First-principles data

compound, symmetry, theory, remark, energy of mixing from BaSr2Ca3 and BaLa2Ca3 in the P4/mmm structure [meV/atom]
tetragonal Ca6LaSr3Ba2, I4mm, HSE12s, doubtful: the cell and its end members may not have kept one structure, 14.98